Compound & Case & Theory & Remark & Theoretical tensile strength from the maximum of the normal stress–strain curve [GPa] \\
\hline
Cl substituting for Cu at the Σ5 (210)[001] symmetric tilt grain boundary in fcc Cu & one Cl atom per 0.14 nm² of boundary, pulled along its normal at 0 K with the lateral lattice held, 30-site bicrystal 3.6 Å across at its narrowest with boundaries 12 Å apart & RPBE & not checked against measurements; a rearranged structure's, as it gave way in part first, so it may depend much on the loading steps; usually a few % past an instability & 10.6 \\